DFT results

* WS2 (P63/mmc), +3% biaxial strain in the (0001) plane: PET-OMAD-S+D3(BJ) (machine-learned potential) energy relative to the unstrained cell 28.39 meV/atom, mean in-plane stress, positive in tension 8.744 GPa
* Ga3AlO6 (Cm, No. 8): PBE+D3(BJ) (remark: doubtful: it includes the strain energy of another functional's geometry) formation energy -2.1 eV/atom